With r²SCAN+rVV10, we obtain for Bi1 In2 Te4 in P4/nnc, tetragonal an average phonon frequency of the Bi atoms of 68 1/cm, an average phonon frequency of the In atoms of 114 1/cm and an average phonon frequency of the Te atoms of 96 1/cm. With r²SCAN+rVV10, we obtain for C6H6N4S2 in P21/c an average phonon frequency of the C atoms of 860 1/cm, an average phonon frequency of the H atoms of 1644 1/cm, an average phonon frequency of the N atoms of 666 1/cm and an average phonon frequency of the S atoms of 311 1/cm. With r²SCAN+U, we obtain for F6 Fe1 Rh1 in R$\bar{3}$, rhombohedral an average phonon frequency of the Fe atoms of 272 1/cm, an average phonon frequency of the Rh atoms of 260 1/cm and an average phonon frequency of the F atoms of 328 1/cm. With DFT (r2SCAN), we obtain for Ba1 F1 O6 P1 U1 in P2$_1$/c, monoclinic an average phonon frequency of the Ba atoms of 87 1/cm, an average phonon frequency of the U atoms of 148 1/cm, an average phonon frequency of the P atoms of 635 1/cm, an average phonon frequency of the O atoms of 462 1/cm and an average phonon frequency of the F atoms of 255 1/cm. With r²SCAN+rVV10, we obtain for Cr1 S4 Sb1 in C2/m, monoclinic an average phonon frequency of the Cr atoms of 236 1/cm, an average phonon frequency of the Sb atoms of 151 1/cm and an average phonon frequency of the S atoms of 256 1/cm. With DFT (r2SCAN), we obtain for Ba2SiO4 in P21/m an average phonon frequency of the Ba atoms of 101 1/cm, an average phonon frequency of the Si atoms of 583 1/cm and an average phonon frequency of the O atoms of 420 1/cm. Calculations on As1 O6 Sb1 Sr1 in P312, trigonal with DFT (r2SCAN) yield an average phonon frequency of the Sr atoms of 130 1/cm, an average phonon frequency of the Sb atoms of 243 1/cm, an average phonon frequency of the As atoms of 311 1/cm and an average phonon frequency of the O atoms of 482 1/cm. Calculations on O4 W1 Y1 in C2, monoclinic with r²SCAN+U yield an average phonon frequency of the Y atoms of 185 1/cm, an average phonon frequency of the W atoms of 178 1/cm and an average phonon frequency of the O atoms of 449 1/cm.